Simulation summary

We ran Vashishta (force field) on carborundum (#156) and found that its energy relative to the P63mc phase is 0.06 meV atom⁻¹.